With optB86b-vdW, we obtain for VGe$_{2}$ (vanadium digermanide) (P6$_{2}$22) (+2% biaxial strain parallel to (0001)) (remark: doubtful: the average over energy may be far from the value at the Fermi level itself, and can even change the other way) an electronic density of states near the Fermi level (within about 0.2 eV) of 0.611 states/eV per atom.

Calculations on Nb$_{2}$Rh (Fmmm) with r2SCAN meta-GGA yield an electronic density of states near the Fermi level (within about 0.2 eV) of 0.946 states/eV per atom, an average Fermi velocity of 4.474 10⁵ m/s, a Voigt–Reuss–Hill shear modulus of 54.02 GPa, an E$_{VRH}$ of 149.1 GPa, a Poisson's ratio (Voigt–Reuss–Hill average) of 0.381 and a longitudinal sound velocity v$_{l}$ (polycrystalline) of 5.380 km/s.

With r2SCAN meta-GGA, we obtain for Rh$_{2}$Sn$_{3}$Pb (Fmm2) an electronic density of states near the Fermi level (within about 0.2 eV) of 0.398 states/eV per atom, a Voigt–Reuss–Hill shear modulus of 48.19 GPa, an E$_{VRH}$ of 126.5 GPa, a Poisson's ratio (Voigt–Reuss–Hill average) of 0.313, a longitudinal sound velocity v$_{l}$ (polycrystalline) of 4.109 km/s and a shear sound speed (polycrystalline) of 2.145 km/s.

With r2SCAN-L, we obtain for Ni2Au (P-3m1) an electronic density of states near the Fermi level (within about 0.2 eV) of 1.102 states/eV per atom, an average Fermi velocity of 2.938 10⁵ m/s, a spin polarisation in the vicinity of the Fermi level of -68.12 % and a maximum local spin moment of 0.669 μ_B.

With GGA-PBEsol, we obtain for Ru$_{3}$Ga (Pm$\bar{3}$m) (in the Fe$_{3}$Ga lattice) an electronic density of states near the Fermi level (within about 0.2 eV) of 1.123 states/eV per atom, an average Fermi velocity of 3.412 10⁵ m/s, a Voigt–Reuss–Hill shear modulus of 116.1 GPa, an E$_{VRH}$ of 324.3 GPa, a c$_{11}$ of 607.7 GPa and a c$_{12}$ of 478.9 GPa.

Calculations on Mn$_{3}$CoPd$_{2}$ (P4/mmm) with DFT-LDA yield an electronic density of states near the Fermi level (within about 0.2 eV) of 0.762 states/eV per atom, a spin polarisation in the vicinity of the Fermi level of 14.82 % and a maximum local spin moment of 3.655 μ_B.

Calculations on HfV3 (P4/nmm) with HISS+SOC (remark: doubtful: it relaxed to a cell whose proportions differ from the given one's by over 8%) yield an electronic density of states near the Fermi level (within about 0.2 eV) of 0.999 states/eV per atom.

With GGA-PBEsol, we obtain for Hf3AuCu2Zn3 (P-62m) an electronic density of states near the Fermi level (within about 0.2 eV) of 0.668 states/eV per atom.

Calculations on Sn$_{4}$Pb (P$\bar{3}$m1) with r2SCAN-L yield an electronic density of states near the Fermi level (within about 0.2 eV) of 0.541 states/eV per atom.

Calculations on Zr$_{5}$MoSi$_{4}$ (P4/m) with LDA+SOC yield an electronic density of states near the Fermi level (within about 0.2 eV) of 0.493 states/eV per atom.

With HSE06 hybrid DFT, we obtain for Pt$_{2}$Ge$_{3}$ (P6$_{3}$/mmc) an electronic density of states near the Fermi level (within about 0.2 eV) of 0.282 states/eV per atom.

With mBEEF, we obtain for Ta$_{2}$VS$_{2}$Se$_{4}$ (P3m1) (remark: doubtful: the cells may be in different spin or electronic states, so their differences needn't come from the stated change) an electronic density of states near the Fermi level (within about 0.2 eV) of 0.575 states/eV per atom and a spin polarisation in the vicinity of the Fermi level of 11.12 %.

Calculations on Cr8Ru (I4/mmm) (-1.5% biaxial strain in the (001) plane) with r2SCAN meta-GGA yield an electronic density of states near the Fermi level (within about 0.2 eV) of 0.875 states/eV per atom, an elastic strain energy of 9.747 meV/atom and a mean in-plane stress (negative in compression) of -9.358 GPa.

Calculations on Ti$_{2}$Ag (I4/mmm) (-2.25% [001] uniaxial strain, lateral dimensions fixed) with r2SCAN meta-GGA yield an electronic density of states near the Fermi level (within about 0.2 eV) of 0.515 states/eV per atom, an average Fermi velocity of 4.014 10⁵ m/s, an elastic strain energy of 3.874 meV/atom and a longitudinal stress in uniaxial tension (+) or compression (−) of -3.564 GPa.

With r2SCAN meta-GGA, we obtain for Sr$_{2}$ScPt$_{4}$Ga$_{3}$ (P$\bar{4}$m2) an electronic density of states near the Fermi level (within about 0.2 eV) of 0.491 states/eV per atom.

With BEEF-vdW, we obtain for NiCu$_{4}$S$_{5}$ (I$\bar{4}$) an electronic density of states near the Fermi level (within about 0.2 eV) of 0.901 states/eV per atom.

Calculations on FePdNi (Ama2) with r2SCAN meta-GGA yield an electronic density of states near the Fermi level (within about 0.2 eV) of 0.535 states/eV per atom, a spin polarisation in the vicinity of the Fermi level of -54.59 % and a maximum local spin moment of 3.180 μ_B.

Calculations on V2AlC (R3m) with HSE06 hybrid DFT yield an electronic density of states near the Fermi level (within about 0.2 eV) of 0.353 states/eV per atom and an average Fermi velocity of 5.262 10⁵ m/s.

With r2SCAN meta-GGA, we obtain for Co$_{2}$Pt$_{2}$Ni$_{3}$ (C2/m) (+2.4% [010] uniaxial strain, lateral dimensions fixed) an electronic density of states near the Fermi level (within about 0.2 eV) of 0.817 states/eV per atom, a spin polarisation in the vicinity of the Fermi level of -64.91 %, a maximum local spin moment of 2.110 μ_B, an elastic strain energy of 5.702 meV/atom and a longitudinal stress in uniaxial tension (+) or compression (−) of 6.224 GPa.

Calculations on PtCu$_{3}$Al$_{6}$ (P3m1) (+2.4% biaxial strain parallel to (0001)) with HSE06 hybrid DFT yield an electronic density of states near the Fermi level (within about 0.2 eV) of 0.218 states/eV per atom.

With WC, we obtain for Ti2Al2C3 (C2/m) (on the lattice of Hf2Al2C3) an electronic density of states near the Fermi level (within about 0.2 eV) of 0.517 states/eV per atom.

With PBEsol+SOC, we obtain for CdO (cadmium oxide) (P4$_{2}$/mmc) an electronic density of states near the Fermi level (within about 0.2 eV) of 0.136 states/eV per atom.

With LDA+SOC, we obtain for MgMnZn2N (P4/mmm) (using the MgMnNi2N cell parameters) an electronic density of states near the Fermi level (within about 0.2 eV) of 0.628 states/eV per atom, a maximum local spin moment of 1.150 μ_B and a maximum absolute m$_{orb}$ over all atomic sites of 0.055 μ_B.

Calculations on ZrTaSnS6 (Cm) (+0.5% biaxial strain in the (001) plane) with TM yield an electronic density of states near the Fermi level (within about 0.2 eV) of 0.266 states/eV per atom.

Calculations on Zr$_{3}$O (P6$_{3}$22) (-0.5% biaxial strain parallel to (0001)) with r2SCAN meta-GGA yield an electronic density of states near the Fermi level (within about 0.2 eV) of 0.632 states/eV per atom, an elastic strain energy of 0.762 meV/atom and a mean in-plane stress (negative in compression) of -1.323 GPa.

With vdW-DF2, we obtain for In$_{2}$VCl$_{5}$Br (I4mm) an electronic density of states near the Fermi level (within about 0.2 eV) of 0.609 states/eV per atom, a spin polarisation in the vicinity of the Fermi level of 99.19 % and a maximum local spin moment of 1.244 μ_B.

Calculations on HfRhPtZn (I$\bar{4}$m2) with rSCAN yield an electronic density of states near the Fermi level (within about 0.2 eV) of 0.268 states/eV per atom and an average Fermi velocity of 7.715 10⁵ m/s.

With r2SCAN meta-GGA, we obtain for In$_{2}$AlSe$_{4}$ (I$\bar{4}$) (+0.75% biaxial strain parallel to (001)) an electronic density of states near the Fermi level (within about 0.2 eV) of 0.331 states/eV per atom, an elastic strain energy of 0.274 meV/atom and a mean in-plane stress (negative in compression) of 0.170 GPa.

Calculations on Ti$_{5}$Al$_{2}$C$_{3}$ (R$\bar{3}$m) (+2% uniaxial strain parallel to [11$\bar{2}$0]) with OFR2 yield an electronic density of states near the Fermi level (within about 0.2 eV) of 0.336 states/eV per atom.

Calculations on La$_{2}$FeRhGe$_{4}$ (Amm2) (+1.5% biaxial strain parallel to (010)) with vdW-DF2 (remark: doubtful: the average over energy may be far from the value at the Fermi level itself, and can even change the other way) yield an electronic density of states near the Fermi level (within about 0.2 eV) of 0.504 states/eV per atom.

Calculations on TaFe$_{4}$Hg (F$\bar{4}$3m) with GGA-PBEsol yield an electronic density of states near the Fermi level (within about 0.2 eV) of 0.734 states/eV per atom, a spin polarisation in the vicinity of the Fermi level of 1.78 %, a Voigt–Reuss–Hill shear modulus of 100.2 GPa, an E$_{VRH}$ of 259.3 GPa, a c$_{11}$ of 327.0 GPa and a c$_{12}$ of 152.0 GPa.

With SCAN, we obtain for TaNbCo$_{3}$Al$_{3}$ (P4mm) (+2% biaxial strain parallel to (001)) (remark: doubtful: the average over energy may be far from the value at the Fermi level itself, and can even change the other way) an electronic density of states near the Fermi level (within about 0.2 eV) of 0.812 states/eV per atom.